First-principles data

We ran DFT-r2SCAN on a (100)-oriented surface of tetragonal AuRh2Zr2 in P4/mbm, #127 (11.0-Å-thick slab) (remark: doubtful: the cells may differ in a second way, such as a distortion that only some of them made, so their differences needn't come from the stated change) and found that its surface energy σ is 1.86 J/m^2.
When a (001)-oriented surface of monoclinic MgZn2 in C2/c, #15 (12.1-Å-thick slab) is calculated with DFT-PBEsol, the electron work function is 3.77 eV.
When a neutral Sn-site vacancy (next to 3 Au and 1 Cu) in triclinic Au4CuInSn6 in P1, #1 (24-site supercell) is calculated with OFR2, the DOS within ~0.4 eV of E_F is 0.416 states/eV per atom.
When O substituting for S (site 2 of 2) in monoclinic B2S4Sr in P2/m, #10 (1/16 substitution) is calculated with DFT-HSE06, the calculated widest band gap in the vicinity of the Fermi level is 3.496 eV and the calculated HOMO-LUMO gap is 3.496 eV.
We ran DFT-r2SCAN on Ba2GaSe in P21/m and found that its DOS within ~0.4 eV of E_F is 0.560 states/eV per atom.
When tetragonal BaBiCdF in P4/nmm, #129 is calculated with DFT-r2SCAN, the V/N is 27.0 Å3/atom.
We ran rVV10 on a sheet of AlSiTe in R-3m (1 layer) and found that its valence band maximum below the vacuum level is 5.13 eV.
When a freestanding sheet of orthorhombic BiNO4 in Aem2, #39 (1-layer-thick film) is calculated with HSE06+D3, the E_vac − E_CBM is 4.95 eV.
When a (010)-oriented slab of MgNi5 (ca. 11 Å thick, outermost nickel exchanged for palladium) is calculated with mBEEF, the DOS within ~0.2 eV of E_F is 0.616 states/eV per atom, the spin polarization ratio near the Fermi energy is -40.92 % and the largest local spin magnetic moment μ_spin is 0.687 μB.
We ran DFT-PBEsol on B substituting for O in trigonal NOZr6 in P-31c, #163 (1/4 substitution) and found that its substitution energy is 5.48 eV.
We ran r2SCAN-L on tetragonal dichromium carbide (Cr2C) in I4/mcm, #140 and found that its DOS within ~0.4 eV of E_F is 0.887 states/eV per atom.
We ran DFT-PBEsol on tetragonal CaS2Sn in P4/nmm, #129 and found that its V/N is 23.2 Å3/atom.
We ran HSEsol on monoclinic CoNiPtSi3 in Pm, #6 and found that its calculated E_gap is 0.00 eV.
When S substituting for As in tetragonal As4MgSn2Zn in I-4, #82 (1/16 substitution) is calculated with DFT (LDA), the calculated HOMO-LUMO gap is 0.000 eV.
We ran DFT (LDA) on In substituting for Zn (next to 4 Te) in monoclinic Cd2STe3Zn2 in Pm, #6 (1/8 substitution) (remark: doubtful: it includes the strain energy of another functional's geometry) and found that its substitution energy is 0.94 eV.
When a (100)-oriented surface of tetragonal PdV in P4/nmm, #129 (18.3-Å-thick slab) is calculated with DFT-r2SCAN (remark: doubtful: a missing or small moment may come from starting with too little spin, or none), the DOS within ~0.2 eV of E_F is 1.079 states/eV per atom.
When a (100)-oriented surface of monoclinic GeMnNi4 in C2/m, #12 (7.5-Å-thick slab) is calculated with DFT-r2SCAN, the average nearest-neighbor distance is 2.441 Å, the slab thickness between the outermost nuclei is 6.209 Å and the shortest interatomic distance d_min is 2.421 Å.
We ran DFT-PBEsol on Ru substituting for Hf in tetragonal HfNi2Si2 in I4/mmm, #139 (1/5 substitution) and found that its DOS within ~0.4 eV of E_F is 0.522 states/eV per atom.
When cubic CaCu4Rh in F-43m, #216 is calculated with DFT-r2SCAN, the DOS within ~0.4 eV of E_F is 0.381 states/eV per atom.
We ran WC on orthorhombic NbTa6W2 in Immm, #71 and found that its DOS within ~0.4 eV of E_F is 1.071 states/eV per atom.
We ran DFT-HSE06 on P substituting for Se in monoclinic Cd5Se2Te3 in Cm, #8 (1/6 substitution) (remark: doubtful: the k-mesh, or the interpolation on it, may be too coarse) and found that its calculated widest band gap in the vicinity of the Fermi level is 1.288 eV. In experiments on undoped CdSe0.4Te0.6 (alloy), the band gap is 1.32 eV (minimum of gap versus composition).
When a neutral Ru-site vacancy in double perovskite GdO6RuSr2 (40-site supercell) is calculated with HISS (remark: not the ground state; doubtful), the calculated widest band gap in the vicinity of the Fermi level is 0.739 eV, the calculated HOMO-LUMO gap is 0.225 eV, the net spin magnetization integrated over the cell is 32 μB and the largest local spin magnetic moment μ_spin is 6.830 μB.
We ran rev-vdW-DF2 on a (101)-oriented surface of tetragonal GeRu5Ti4 in P4/mmm, #123 (9.0-Å-thick slab) and found that its DOS within ~0.2 eV of E_F is 0.517 states/eV per atom.
When the (001) surface of RhNbO4 in P2/c (5.1 Å film) is calculated with DFT-HSE06, the average nearest-neighbor distance is 1.864 Å, the slab thickness between the outermost nuclei is 4.167 Å and the shortest interatomic distance d_min is 1.807 Å.